Simulation summary

Within PBEsol on HSE06 geometries, a Ga vacancy (charge -3; 4.2 Å into the GaN from the interface at the N face (000-1) of GaN; nearest its centre are N at 2.1 Å, N at 2.2 Å and N at 2.2 Å) in a stack of Al2O3 on GaN(0001) (remark: atoms' shifts narrowly missed their lab check; one small model of the interface; the glass has partly ordered) is found to have a defect-induced initial-state N 1s core-level shift for one atom 2.1 Å from the defect center of -2.46 eV, a defect-induced ΔEB(N 1s) (initial state, averaged over 2 atoms 2.2 Å from the defect center) of -2.43 eV, a defect-induced initial-state N 1s core-level shift for one atom 2.3 Å from the defect center of -2.34 eV, a defect-induced initial-state Ga 2p core-level shift for one atom 3.0 Å from the defect center of -1.37 eV, a defect-induced initial-state Ga 2p binding-energy shift averaged over 6 atoms 3.1 Å from the defect center (lower-valued of 2 site types at that distance) of -1.32 eV and a mean initial-state Ga 2p core-level shift (CLS) in binding energy due to the defect for 2 atoms at 3.1 Å from its centre (higher in value of 2 inequivalent sets there) of -1.27 eV.